Calculated properties

Task: estimate the RPBE result for hexagonal Cu9 Gd2 Mn3 P7(21-31) (space group P-6).
Answer: RPBE adsorption energy of H -0.42 eV, RPBE adsorption energy of S -1.63 eV and RPBE adsorption energy difference E_ads(H) − E_ads(S) 1.21 eV

Task: estimate the RPBE result for the (102) surface of Cu3InTe4 (space group I-42m) (remark: relaxed again to a volume 9% larger than its try's).
Answer: RPBE adsorption energy of H 0.15 eV

Task: estimate the RPBE result for hexagonal Hg5 In1 Sm3(10-10) (space group P6_3/mcm).
Answer: RPBE adsorption energy of H -0.28 eV

Q: What does RPBE give for tetragonal Au1 Cu1 Sn1(110) (space group I4/mmm) (slab: large)?
A: The RPBE adsorption energy of H is -0.01 eV, the RPBE adsorption energy of O is 0.74 eV and the RPBE adsorption energy difference E_ads(H) − E_ads(O) is -0.75 eV.

Q: What does RPBE give for rhombohedral N1 Zr3(11-23) (space group R-3c) (slab: large)?
A: The RPBE adsorption energy of H is -1.26 eV, the DFT-RPBE OH adsorption energy is -2.606 eV and the relative adsorption energy E_ad(H) − E_ad(OH) at the RPBE level is 1.35 eV.

Task: estimate the RPBE result for ThCr2Si2-type LaPd2As2(103).
Answer: RPBE adsorption energy of H 0.27 eV, RPBE adsorption energy of O -0.38 eV and RPBE adsorption energy difference E_ads(H) − E_ads(O) 0.66 eV

Q: What does RPBE give for orthorhombic Ca2 Mg1 Zn2(001) (space group Immm)?
A: The RPBE adsorption energy of H is -0.29 eV.

Task: estimate the RPBE result for cubic Li1 Pd1 Te1(111) (space group F-43m).
Answer: RPBE adsorption energy of H 0.05 eV